DFT results

r2SCAN gives the (100) face of FrRb4H5 (#71) (8.5 Å thick layer) an electron affinity χ of 0.50 eV.
PBEsol predicts that the (11-20) face of LaCuS2 (#156) (8.1 Å thick layer) has an electron affinity χ of 2.46 eV.
PBEsol predicts that the (100) face of RbSrCl3 (#62) (7.9 Å thick layer) has an electron affinity χ of 2.10 eV.
r2SCAN+rVV10 gives the (110) face of Cs2MnBr6 (#225) (11.2 Å thick layer) an electron affinity χ of 5.84 eV.
HSEsol gives an isolated sheet of SiBiTe3 (#162) (1-layer-thick film) an electron affinity χ of 3.83 eV.
rVV10 gives an isolated sheet of HfSnS4 (#26) (1-layer-thick film) an electron affinity χ of 6.45 eV.
rev-vdW-DF2 gives the (11-20) face of In2Ga2N3As (#160) (7.1 Å thick layer) an electron affinity χ of 4.77 eV.
HSE06 predicts that the (001) surface of CsTeSe3 (P21/c) (6.5 Å film) has an electron affinity χ of 3.12 eV.
LDA gives the (010) surface of Ca2PF (Pmmn) (4.2 Å film) an electron affinity χ of 1.25 eV.
HISS predicts that an isolated sheet of ZrSnS2Se2 (#31) (2-layer) (remark: doubtful) has an electron affinity χ of 6.12 eV.
WC predicts that the (001) face of KHgSe (#12) (7.2 Å thick layer) has an electron affinity χ of 2.43 eV.
HSEsol+SOC gives the (11-20) surface of Ba2AuP (R-3m) (13.9 Å film) an electron affinity χ of 2.59 eV.
HSE06 predicts that an isolated sheet of TiSn2S6 has an electron affinity χ of 5.97 eV.
r2SCAN+D3(BJ)-ATM gives the (11-20) face of Ga4NP2Sb (#156) (9.5 Å thick layer) an electron affinity χ of 3.81 eV.
GAM gives an indium-on-zinc substitution in a sheet of SnZnS2 (1 of 8 replaced) (remark: doubtful) an electron affinity χ of 4.57 eV.
r2SCAN+rVV10 gives the (100) surface of AgTaO3 (P4/mbm) (8.3 Å film) an electron affinity χ of 3.93 eV.